First-principles data

tetragonal Cd2OTe (I-42d, no. 122) (+3% biaxial strain in the (001) plane) was studied in r2SCAN meta-GGA, where its frequency of the lowest Γ-point optical mode (negative values denote imaginary frequencies) equals 44.08 cm-1.
Within DFT (PBEsol), BaRh3B2 (P6/mmm) (+2% biaxial strain in the (0001) plane, other dimensions held) (remark: without LO-TO splitting) is found to have a highest-frequency Γ mode without LO–TO splitting of 531 cm-1.
Within MACE-MPA-0 (machine-learned potential), orthorhombic Ta5Co (Cmmm, no. 65) (remark: without LO-TO splitting) is found to have a highest-frequency Γ mode without LO–TO splitting of 155 cm-1.
Within WC, monoclinic Ba2C2Te (C2/m, no. 12) is found to have a frequency of the lowest Γ-point optical mode (negative values denote imaginary frequencies) of 69.43 cm-1.
tetragonal Cu3Sc3SiSe8 (P-4, no. 81) (-3.6% biaxial strain in the (001) plane) was studied in HSE06 hybrid DFT, where its frequency of the lowest Γ-point optical mode (negative values denote imaginary frequencies) equals 34.57 cm-1.
Ca2InO3F (P4/nmm) was studied in r2SCAN meta-GGA, where its frequency of the lowest Γ-point optical mode (negative values denote imaginary frequencies) equals -152.1 cm-1.
rhombohedral Na2MoBr6 (R-3, no. 148) was studied in PBEsol+SOC, where its calculated Eg equals 0.0 eV.
spinel tin nitride (Fd-3m, no. 227) was studied in evGW@r2SCAN, where its calculated smallest direct gap equals 1.487 eV. In the lab, it shows a band gap of 1.6 eV (γ, spinel, direct, approximate).
orthorhombic ScRhAgAu (Pmmm, no. 47) was studied in r2SCAN meta-GGA, where its electronic density of states near the Fermi level (within about 0.2 eV) equals 0.130 states/eV per atom, its ħω_p (directional average) equals 3.226 eV and its directionally averaged resistivity–mean free path product equals 35.33 10⁻¹⁶ Ω m².
Within GAM, hexagonal Sc3Au2Sn3 (P-62m, no. 189) is found to have a heat of formation of -0.5 eV per atom.
Within HSE06 hybrid DFT, tetragonal Li2AgPS4 (I-42m, no. 121) is found to have a calculated Eg of 3.3 eV.
orthorhombic Ni2AgIn3 (Cmmm, no. 65) was studied in HSE06 hybrid DFT, where its calculated Eg equals 0.0 eV.